Simulation summary

KNaMgSnSe4 (space group I-4) was studied in r2SCAN+rVV10, where its crystal density equals 3.75 g cm⁻³, its signed distance to the hull of all other phases (positive above) equals 24 meV/atom and its atomisation energy per atom equals 3.38 eV/atom. Cs₂ZnGeSe₄ (space group C2, No. 5) was studied in r²SCAN, where its compression modulus equals 14 GPa. BaSr2ONF (space group Pnma) (no spin) was studied in HSE, where its calculated bandgap equals 2.47 eV. PbMgIn₄Te₄I₄ (space group P3m1, No. 156) was studied in HSE, where its calculated smallest direct gap equals 1.64 eV and its calculated band gap with SOC equals 1.31 eV. TiNbN₂ (space group R3̄m, No. 166) was studied in r²SCAN, where its crystal density equals 6.94 g cm⁻³, its signed distance to the hull of all other phases (positive above) equals 99 meV/atom, its atomisation energy per atom equals 6.71 eV/atom and its electronic density of states at the Fermi level N(E_F) equals 0.41 per eV per atom. Mg₄TeSe₃ (space group Pmn2₁, No. 31) was studied in r2SCAN+rVV10, where its crystal density equals 3.46 g cm⁻³, its signed distance to the hull of all other phases (positive above) equals 30 meV/atom and its atomisation energy per atom equals 3.57 eV/atom. The (001) facet of LiLu₂CuSe₄ (space group Pm, No. 6) (a different cut) was studied in r2SCAN+rVV10 (remark: may be polar), where its surface energy σ equals 0.54 J/m2. Within r2SCAN+rVV10, Mg₃In₇Te₈ (space group R3̄m, No. 166) is found to have a formation energy of -0.50 eV/atom. Within TASK, MgZnSi₂O₆ (space group R3, No. 146) is found to have a calculated TASK band gap indirectness (E_dir − E_g) of 0.04 eV. Y6N5 (space group C2/m) was studied in r²SCAN, where its average volume per atom equals 16.2 Å^3/atom. Hf18Si19 (space group Pmma) was studied in r²SCAN, where its crystal density equals 9.90 g cm⁻³, its signed distance to the hull of all other phases (positive above) equals 32 meV/atom, its atomisation energy per atom equals 6.29 eV/atom and its electronic density of states at the Fermi level N(E_F) equals 0.28 per eV per atom. Within r²SCAN, Ti₂AuGa₅ (space group P4/mmm, No. 123) is found to have a crystal density of 8.50 g cm⁻³, a signed distance to the hull of all other phases (positive above) of 34 meV/atom, an atomisation energy per atom of 3.76 eV/atom and an electronic density of states at the Fermi level N(E_F) of 0.40 per eV per atom. Within r²SCAN, Mo₂Ni₂₁B₇ (space group Fm3̄m, No. 225) (remark: the magnetic order is undecided) is found to have a magnetization M of 0.02 μB per atom. Within the study of adsorption in HSE06 (starting from r2SCAN's structures), the (0001) facet of Mo₃Au₂N₂ (space group P6₃/mmc, No. 194) is found to have an E_ads of CO (HSE06) of -0.23 eV. The (112̄2) facet of Ta₄Rh₃ (space group P6/mmm, No. 191) was studied in r²SCAN, where its surface energy σ equals 2.59 J/m2. Within r²SCAN, TlGaThSe₄ (space group P4/nbm, No. 125) is found to have a compression modulus of 32 GPa. Within r2SCAN+D4, the (001) facet of LiCdSiO₃(OH) (space group P2₁, No. 4) is found to have a surface energy σ of 0.48 J/m2. Within r²SCAN, the (101) facet of Ba₅SrIn₄O₁₂ (space group Cmmm, No. 65) is found to have a surface energy σ of 0.86 J/m2. Within r2SCANh, CdUO₄ (cadmium uranate) (space group P2₁/c, No. 14) is found to have a calculated bandgap of 3.08 eV. Within BEEF-vdW, Mn2FeV3O8 (space group R3m) is found to have a magnetization M of 0.07 μB per atom. Within r²SCAN, Hg4Zr11N10 (space group C2/m) is found to have a magnetization M of 0.00 μB per atom. ThCu4Au (space group F-43m) was studied in r²SCAN, where its shear modulus of elasticity equals 44 GPa and its E equals 119 GPa. Y₂I₂Cl (space group C2/m, No. 12) was studied in HSE, where its calculated bandgap equals 0.92 eV. MnNi₂₃Sn₈ (space group Amm2, No. 38) was studied in r²SCAN, where its crystal density equals 9.64 g cm⁻³, its signed distance to the hull of all other phases (positive above) equals 30 meV/atom, its atomisation energy per atom equals 4.39 eV/atom and its electronic density of states at the Fermi level N(E_F) equals 0.57 per eV per atom. A neutral O monovacancy in Ba₂AuO₃ (space group Immm, No. 71) (oxygen chemical potential at its upper limit) was studied in r2SCAN+rVV10, where its formation enthalpy equals 1.68 eV. The (102) surface of AcCuSb2 (space group P4/nmm) was studied in r2SCAN+rVV10, where its WF equals 3.61 eV. MoO₃ (molybdenum(VI) oxide) (space group I4̄2d, No. 122) was studied in G₀W₀@r2SCAN (with r2SCAN's spin-orbit coupling added), where its minimum vertical band gap from one-shot GW with spin-orbit coupling equals 4.11 eV and its calculated difference between the direct and fundamental band gaps (G0W0+SOC) equals 0.46 eV. Ge₁₁Si₅O₃₂ (space group Cmmm, No. 65) was studied in r²SCAN, where its conduction-band density of states effective mass equals 0.52 mₑ, its hole DOS mass equals 1.89 mₑ, its closest approach in energy of the next band to the lowest conduction band in the vicinity of the CBM equals 0.80 eV, its m*_e along the lightest axis equals 0.36 mₑ, its electron effective mass in the heaviest direction equals 2.66 mₑ and its vertical energy gap from the conduction band edge to the next band up equals 0.94 eV. Pb₃HfO₈ (space group P2/c, No. 13) was studied in HSE, where its calculated smallest direct gap equals 1.83 eV, its calculated band gap with SOC equals 1.80 eV, its crystal density equals 9.75 g cm⁻³ and its signed distance to the hull of all other phases (positive above) equals 28 meV/atom. KNb₂CS₂ (space group R3̄m, No. 166) was studied in r²SCAN, where its shear modulus of elasticity equals 66 GPa and its E equals 166 GPa. Within GGA-PBEsol, CaIrSi (space group P4/nmm) is found to have an average volume per atom of 19.3 Å^3/atom. In2AlAs3 (space group Pmn21) was studied in r2SCAN+rVV10, where its formation energy equals -0.43 eV/atom.